DFT results

Task: estimate the r²SCAN+D3(BJ)-ATM result for HfZn$_{2}$O$_{4}$ in C2/m, monoclinic.
Answer: static ε$_{r}$ 15.2